Compound	Space group	Method	Result
Zn4AuSr2Ge3	P-4m2, tetragonal	r²SCAN	number of electrons in occupied 5d states per Au atom 9.7; band center ε_5d − EF of occupied Au states -4.76 eV; number of electrons in occupied 3d states per Zn atom 10; band center ε_3d − EF of occupied Zn states -7.64 eV; number of electrons in occupied 4s states per Ge atom 1.7; band center ε_4s − EF of occupied Ge states -8.64 eV
ZrCoCuIn	F-43m	r²SCAN	reflectivity at 450 nm 41 %; reflectivity at 550 nm 45 %; reflectivity at 633 nm 46 %; reflectivity at 650 nm 46 %
Ga2In2MgSr	P-3m1, trigonal	r²SCAN	Im ε_inter at ħω = 0.5 eV 33; Im ε_inter at ħω = 0.75 eV 29; Im ε_inter at ħω = 1 eV 45; Im ε_inter at ħω = 1.25 eV 29; Im ε_inter at ħω = 1.5 eV 25; Im ε_inter at ħω = 2 eV 26
C8H8CaO8	P-1, triclinic	r²SCAN+rVV10	average electron effective mass 2.10 m_e
Zn2PdY8	C2/m, monoclinic	r²SCAN	first-neighbor distance r(Y–Zn) 2.83 Å; first-neighbor distance r(Y–Pd) 2.94 Å
Fe2Cr3V4	P-3m1, trigonal	r²SCAN with spin–orbit coupling	anisotropy constant K 0.17 MJ/m³; E_MCA 0.013 meV per magnetic atom
Mn4AgSe8	F-43m, cubic	r²SCAN with spin–orbit coupling	orbital moment μL of Ag for spins parallel to the a axis 0.005 Bohr magnetons; orbital moment μL of Mn for spins parallel to the a axis 0.020 Bohr magnetons
BeSiO3	Ibam, orthorhombic	r²SCAN shifted to the HSE06 gap	long-wavelength refractive index 1.56; electronic dielectric constant 2.44; n(589 nm) 1.57; optical birefringence (λ → ∞) 0.014; birefringence at 589 nm 0.014; Abbe number Vd 94
Ir3CrNa4S8	R-3m, rhombohedral	r²SCAN	average Na Bader charge 0.86 e; average Cr Bader charge 1.40 e; average Ir Bader charge 0.59 e; average S Bader charge -0.83 e
RhNi3Ge4	Pm, monoclinic	r²SCAN	reflectivity at 450 nm 49 %; reflectivity at 550 nm 52 %; reflectivity at 633 nm 53 %; reflectivity at 650 nm 53 %
FeTeS	Pmn2_1, orthorhombic	r²SCAN	magnitude of the S quadrupole coupling constant 17.2 MHz; frequency of the uppermost S NQR line 8.81 MHz
ReHg2O5	P-1, triclinic	r²SCAN+rVV10	in-plane electron mass 0.42 m_e; electron DOS effective mass 0.59 m_e; CB effective density of states at room temperature 1.1e+19 per cm³; splitting between the lowest and second-lowest conduction bands 1.15 eV; hole eff. mass 2.6 m_e; hole mass mh along the layers 3.0 m_e
Ga2Pt9Sb	P4/mmm, tetragonal	r²SCAN	main component Vzz of the EFG tensor at Ga -0.39 ×10²¹ V/m²; gallium electric field gradient (EFG) asymmetry parameter 0.00; magnitude of the Ga quadrupole coupling constant 1.61 MHz; frequency of the uppermost Ga NQR line 0.806 MHz; main component Vzz of the EFG tensor at Sb 4.47 ×10²¹ V/m²; antimony electric field gradient (EFG) asymmetry parameter 0.00
CaTh(PO4)2 (calcium thorium phosphate)	P-1, triclinic	r²SCAN	b-axis hole mass mh,b 2.8 m_e; hole effective mass at 17° from the c axis 7.0 m_e; hole effective mass at 17° from the normal to the bc plane 14 m_e
Rb2PuSi3O9	P63/m	r²SCAN	average volume per atom 15.8 Å3/atom
Al3Ca6Si8N18	P1, triclinic	r²SCAN	calculated minimum direct band gap 0.68 eV